PBE0-D3(BJ)//ωB97X-D3(BJ) predicts that the gas-phase dissociative electron attachment e⁻ + GeCl2(SMe2) → GeCl2⁻ + Me2S (remark: not checked against measurements) has a thermodynamic threshold (T = 0 K) of -0.58 eV.
r2SCAN-D4//ωB97X-D3(BJ) gives the gas-phase ion-pair formation e⁻ + InMe3(CO) → InMe2(CO)⁺ + CH3⁻ + e⁻ (remark: not checked against measurements) a thermodynamic threshold (T = 0 K) of 8.24 eV.
r2SCAN-D4//ωB97X-D3(BJ) predicts that the gas-phase dissociative ionization e⁻ + B(SMe)3 → B(SMe)2 + SMe⁺ + 2 e⁻ (remark: not checked against measurements) has a thermodynamic threshold (T = 0 K) of 13.05 eV.
PBE0-D3(BJ)//ωB97X-D3(BJ) predicts that the gas-phase dissociative ionization e⁻ + GeMe2Cl → GeMeCl + CH3⁺ + 2 e⁻ (remark: not checked against measurements) has a thermodynamic threshold (T = 0 K) of 11.76 eV.
ωB97M-V//ωB97X-D3(BJ) gives the gas-phase ion-pair formation e⁻ + ZnEt(NiPr2) → ZnEt⁻ + NiPr2⁺ (rearranged) + e⁻ (remark: not checked against measurements) a thermodynamic threshold (T = 0 K) of 7.38 eV.
r2SCAN-D4//ωB97X-D3(BJ) gives the gas-phase dissociative ionization e⁻ + ZrCl3(dmp) → ZrCl3⁺ + dmp + 2 e⁻ (dmp: 3-dimethylaminopropyl) (remark: not checked against measurements) a thermodynamic threshold (T = 0 K) of 11.28 eV.
CCSD(T)//ωB97X-D3(BJ) predicts that the gas-phase DEA channel CO(OH)2 + e⁻ → HOCO⁻ + OH (parent molecule: carbonic acid) (remark: not checked against measurements) has a thermodynamic threshold (T = 0 K) of 3.26 eV.
CCSD(T)//ωB97X-D3(BJ) predicts that dissociative ionization of gaseous Mo(CO)2(N2) by electron impact to give Mo(CO)(N2) + CO⁺ + 2 e⁻ (remark: not checked against measurements; some of this molecule's thresholds have a large triples correction; a ground state's spin is unsure) has a thermodynamic threshold (T = 0 K) of 16.28 eV.